Calculated properties

| compound | space group | case | theory | ¹⁴N isotropic hyperfine coupling constant [MHz] | ¹⁴N dipolar HFCC A_dip (A∥ = A_iso + 2A_dip) [MHz] | ¹⁴N nuclear quadrupole coupling constant [MHz] | Voronoi spin population of the atom [electrons] |
|---|---|---|---|---|---|---|---|
| h-BN | P63/mmc | Al on B's site next to O on N's site, at the measured lattice, charge 0, spin 1/2, about Cs symmetry, nucleus: N with 3 B at 1.45 to 1.51 Å and 1 Al at 2.26 Å, 1.51 Å from the atom with the most spin | PBEsol on HSE06 geometries | 27.1 | 3.93 | 0.92 | 0.082 |